First-principles data

1. cesium borohydride (space group P42/nmc, #137): r²SCAN shifted to the HSE06 gap energy at which direct absorption first reaches 1 per micrometre 6.96 eV, computed absorption onset relative to the band gap 0.03 eV, energy at which direct absorption first reaches 10 per micrometre 7.18 eV, direct contribution to the absorption coefficient at 589 nm 0.00 per μm, theoretical maximum power conversion efficiency of a 0.5 μm thick solar cell from direct absorption 0.0 %
2. cesium tetraperoxotungstate (space group P21/c, #14): r²SCAN shifted to the HSE06 gap energy at which direct absorption first reaches 1 per micrometre 4.33 eV, computed absorption onset relative to the band gap 0.13 eV, energy at which direct absorption first reaches 10 per micrometre 4.50 eV, direct contribution to the absorption coefficient at 589 nm 0.00 per μm, theoretical maximum power conversion efficiency of a 0.5 μm thick solar cell from direct absorption 0.0 %
3. yttrium oxide (space group P21/m, #11): r²SCAN shifted to the HSE06 gap energy at which direct absorption first reaches 1 per micrometre 5.08 eV, computed absorption onset relative to the band gap 0.73 eV, energy at which direct absorption first reaches 10 per micrometre 5.75 eV, direct contribution to the absorption coefficient at 589 nm 0.00 per μm, theoretical maximum power conversion efficiency of a 0.5 μm thick solar cell from direct absorption 0.0 %
4. CsLiTiBr6 (space group P312, #149): r²SCAN+rVV10 shifted to the HSE06 gap energy at which direct absorption first reaches 1 per micrometre 2.86 eV, computed absorption onset relative to the band gap 0.01 eV, energy at which direct absorption first reaches 10 per micrometre 2.93 eV, direct contribution to the absorption coefficient at 589 nm 0.00 per μm, theoretical maximum power conversion efficiency of a 0.5 μm thick solar cell from direct absorption 6.3 %
5. C13H16N4O7 (space group P-1, #2): r²SCAN+rVV10 shifted to the HSE06 gap energy at which direct absorption first reaches 1 per micrometre 4.56 eV, computed absorption onset relative to the band gap 0.28 eV, energy at which direct absorption first reaches 10 per micrometre 4.92 eV, direct contribution to the absorption coefficient at 589 nm 0.00 per μm, theoretical maximum power conversion efficiency of a 0.5 μm thick solar cell from direct absorption 0.0 %
6. C14H12BBrN2O2 (space group C2/m, #12): r²SCAN+rVV10 shifted to the HSE06 gap energy at which direct absorption first reaches 1 per micrometre 3.92 eV, computed absorption onset relative to the band gap 0.27 eV, energy at which direct absorption first reaches 10 per micrometre 4.49 eV, direct contribution to the absorption coefficient at 589 nm 0.00 per μm, theoretical maximum power conversion efficiency of a 0.5 μm thick solar cell from direct absorption 0.2 %
7. BaVF6 (space group P-1): r²SCAN+U shifted to the HSE06 gap energy at which direct absorption first reaches 1 per micrometre 3.45 eV, computed absorption onset relative to the band gap 0.16 eV, energy at which direct absorption first reaches 10 per micrometre 6.19 eV, direct contribution to the absorption coefficient at 589 nm 0.00 per μm, theoretical maximum power conversion efficiency of a 0.5 μm thick solar cell from direct absorption 0.6 %
8. CsCrW2O8 (space group P-3m1): r²SCAN+U shifted to the HSE06 gap energy at which direct absorption first reaches 1 per micrometre 4.91 eV, computed absorption onset relative to the band gap 0.23 eV, energy at which direct absorption first reaches 10 per micrometre 5.54 eV, direct contribution to the absorption coefficient at 589 nm 0.00 per μm, theoretical maximum power conversion efficiency of a 0.5 μm thick solar cell from direct absorption 0.0 %